Computed values

| Compound | Case | Functional | Remark | Change in ionization potential relative to the bare film (from the bulk VBM, averaged over both surfaces) [eV] |
|---|---|---|---|---|
| vacuum-separated ZrO2 (101) slab containing 6 cation planes and constructed from the non-centrosymmetric orthorhombic structure (space group Pca2_1) | polar direction c, 37 Å² surface cell with 1 H⁺ attached to the negative face and 1 OH⁻ to the positive face | r2SCAN+rVV10 | not checked against measurements; the bare film is only metastable; sensitive to the arrangement of H | -0.30 |